Computed values

We ran MACE-MPA-0 (machine-learned potential) on RuCu2Ag (P3m1) and found that its ΔHf is 0.27 eV per atom. When Na2AuPO4 (I-42m) is calculated with MACE-MPA-0 (machine-learned potential), the ΔHf is -1.80 eV per atom. When Ba4AgZn (P4/mmm) is calculated with vdW-DF-cx, the ΔHf is -0.16 eV per atom. When Cu2Al2Te3S (C2) is calculated with PET-OMat-S (machine-learned potential), the ΔHf is -0.44 eV per atom. When half-Heusler ZrRuTe is calculated with HSE06, the ΔHf is -0.97 eV per atom. We ran BEEF-vdW on Ti2AlN (R-3m) (remark: doubtful: it includes the strain energy of another functional's geometry) and found that its ΔHf is -1.07 eV per atom. We ran RPA@r²SCAN on Nb5Fe (Cmmm) and found that its ΔHf is -0.01 eV per atom. When NaCaCdBi (F-43m) is calculated with PET-OMAD-S (machine-learned potential), the ΔHf is -0.46 eV per atom. We ran WC on Ag2AlBO4 (I-4) and found that its ΔHf is -1.74 eV per atom. We ran PET-OMat-S (machine-learned potential) on InAl5P4As2 (P3m1) and found that its ΔHf is -0.49 eV per atom. We ran LAK on MoTaSnSe6 (P3m1) (remark: doubtful: it includes the strain energy of another functional's geometry) and found that its ΔHf is -0.43 eV per atom. When Ga2Al3P2N3 (R3m) is calculated with r²SCAN+SOC (remark: doubtful: it includes the strain energy of another functional's geometry), the ΔHf is -0.64 eV per atom. We ran PBEsol on VIrMn (P63/mmc) and found that its ΔHf is -0.28 eV per atom. We ran optB86b-vdW on TaW2CN2 (Cm) (remark: doubtful: it includes the strain energy of another functional's geometry) and found that its ΔHf is -0.67 eV per atom. We ran BEEF-vdW on TiTaNb2 (F-43m) and found that its ΔHf is 0.05 eV per atom. We ran TPSS on Na2ZrAs2 (P-3m1) and found that its ΔHf is -0.64 eV per atom.